Simulation summary

## BiScIn2O6 (space group R3, #146)
DFT (r2SCAN) results
ordinary refractive index: 2.273
n (E ∥ c): 2.206

## AgAlS2 (space group Pna2_1, #33)
DFT (r2SCAN) results
n_a: 2.255
n (E ∥ b): 2.293
n (E ∥ c): 2.308
expt.: AgAlS2 (chalcopyrite, I-42d): refractive index = 2.3

## Ag2ZnScF7 (space group Imm2, #44)
DFT (r2SCAN) results
n_a: 1.623
n (E ∥ b): 1.611
n (E ∥ c): 1.603

## KGeON (space group Pca21)
DFT (r2SCAN) results
n_a: 1.853
n (E ∥ b): 1.759
n (E ∥ c): 1.885